First-principles data

| Compound | System | Method | Remark | Initial-state component of the Ga 2p binding-energy shift, referenced to the average peak position inside the pristine GaN [eV] | Core-hole relaxation part of the Ga 2p chemical shift with respect to the mean line inside the defect-free GaN [eV] |
|---|---|---|---|---|---|
| Al0.25Ga0.75N/GaN(0001) with the Al0.25Ga0.75N coherently strained to the substrate | Ga atom (bonded to 3 N at 1.96 to 2.00 Å; 1.9 Å from the defect's centre; 1.6 Å into the GaN from the interface at the N face (000-1) of GaN) at an N vacancy (charge 0; spin moment 1 μB; 0.9 Å into the GaN from the interface at the N face (000-1) of GaN) in a stack | PBEsol ΔSCF on HSE06 geometries | atoms' shifts narrowly missed their lab check; one small model of the interface; the alloy is an ordered stand-in | 0.32 | -0.58 |